sulvanite-type Cu₃TaTe₄ / HSE06 with spin-orbit coupling / difference between the direct and fundamental band gaps (HSE06+SOC) 0.66 eV / E_g(HSE06) − E_g(HSE06+SOC) 0.14 eV
NiHf3S6 [P31m] / HSE06 with spin-orbit coupling / difference between the direct and fundamental band gaps (HSE06+SOC) 0.22 eV / E_g(HSE06) − E_g(HSE06+SOC) 0.01 eV
BaPb2Hf2S7 [Cmc21] / HSE06 with spin-orbit coupling / difference between the direct and fundamental band gaps (HSE06+SOC) 0.02 eV / E_g(HSE06) − E_g(HSE06+SOC) 0.06 eV
2H-AuAlO2 [P63/mmc] / HSE06 with spin-orbit coupling / difference between the direct and fundamental band gaps (HSE06+SOC) 0.58 eV / E_g(HSE06) − E_g(HSE06+SOC) 0.07 eV
CuHg₂Be₂GaTe₆ [P222₁] / HSE06 with spin-orbit coupling / difference between the direct and fundamental band gaps (HSE06+SOC) 0.06 eV / E_g(HSE06) − E_g(HSE06+SOC) 0.27 eV
SbSiTe₃ [R3̄] / HSE06 with spin-orbit coupling / difference between the direct and fundamental band gaps (HSE06+SOC) 0.00 eV / E_g(HSE06) − E_g(HSE06+SOC) 0.26 eV
Lu₂Cu₃AlS₆ [P31m] / HSE06 with spin-orbit coupling / difference between the direct and fundamental band gaps (HSE06+SOC) 0.05 eV / E_g(HSE06) − E_g(HSE06+SOC) 0.01 eV
TlBiS2 [P63/mmc] / HSE06 with spin-orbit coupling / difference between the direct and fundamental band gaps (HSE06+SOC) 0.00 eV / E_g(HSE06) − E_g(HSE06+SOC) 0.56 eV